fluorinated α-Al₂O₃(0001) with 10.2×10¹⁴ F/cm², reaction AlI2* + F* + SiI4(g) → AlI3* + SiFI3(g) at a top Al atom (originally bonded to 3 F and 3 O), rebuilt surface structure, A_cell = 1.37 nm² by ωB97M-V//r2SCAN+rVV10 (remark: not checked against measurements; a state may be metastable; the starting site has a lower form; the surface has many rebuilt forms, and lower ones may exist) => reaction energy of the ligand's uptake 0.84 eV
AlF₃ in amorphous form, reaction Al* + F* + H(Me2amd)(g) → Al(Me2amd)* + HF(g) (Me2amd = N,N'-dimethylacetamidinate) at a top Al atom (originally bonded to 5 F), in-plane supercell area: 1.39 nm2 by r2SCAN+rVV10 (remark: not checked against measurements; one site of one small amorphous model) => reaction energy of the ligand's uptake 0.03 eV
chlorinated monoclinic HfO2(-111), with 9.2 Cl per nm², reaction Hf* + Cl* + iPrOH(g) → Hf(OiPr)* + HCl(g) at a top Hf atom (originally bonded to 4 O and 3 Cl), 1.31 nm² cell by RPBE//r2SCAN+rVV10 (remark: not checked against measurements; a state may be metastable; includes the strain of a crowded layer; may include a rearrangement of the surface) => reaction energy of the ligand's uptake -1.94 eV
β-phase ZrF₄(100), reaction Zr(py)* + pyridine(g) → Zr(py)2* (py = pyridine) at a top Zr atom (originally bonded to 6 F), in-plane supercell area: 1.54 nm2 by r2SCAN+rVV10 (remark: not checked against measurements; a state may be metastable) => reaction energy of the ligand's uptake -1.16 eV